Simulation summary

Calculations on Cu2Ti (P6/mmm) with optB88-vdW yield a calculated band gap of 0.00 eV.